1. Mn₂Co₃Al (100) (No. 65): RPBE work function 4.5 eV